Simulation summary

When hexagonal SrCaPd4Ge2 (P-6m2, No. 187) is calculated with r2SCAN meta-GGA, the E_f is -0.70 eV/atom.
When tetragonal Sr2Co3RuGe4 (P-4m2, No. 115) is calculated with r2SCAN meta-GGA, the E_f is -0.40 eV/atom.
We ran r2SCAN meta-GGA on monoclinic Pd2Pt3Cu3 (C2/m, No. 12) and found that its E_f is -0.11 eV/atom.
We ran r2SCAN+U on cubic AcFeO3 (Pm-3m, No. 221) and found that its E_f is -2.84 eV/atom.
When orthorhombic VNiPt4 (Cmmm, No. 65) is calculated with r2SCAN meta-GGA, the E_f is -0.40 eV/atom.
We ran r2SCAN meta-GGA on orthorhombic CaGaAl2 (Pnma, No. 62) and found that its E_f is -0.37 eV/atom.
When tetragonal RbCu4S3 (P4/mmm, No. 123) is calculated with r2SCAN meta-GGA, the E_f is -0.52 eV/atom.
When hexagonal LaGe3 (P6_3/mmc, No. 194) is calculated with r2SCAN meta-GGA, the E_f is -0.48 eV/atom.